[DD-RSH-CAM] Al7BN8 (#8), rhenium incorporated on the boron sublattice, alloy with an ordered atomic arrangement: minimum Re–N interatomic distance in charge state +1 = 1.93 Å, off-center displacement of Re (charge state +1) = 0.36 Å, minimum Re–N interatomic distance in charge state 0 = 2.02 Å, off-center displacement of Re (charge state 0) = 0.42 Å, minimum Re–N interatomic distance in charge state -1 = 2.11 Å, off-center displacement of Re (charge state -1) = 0.39 Å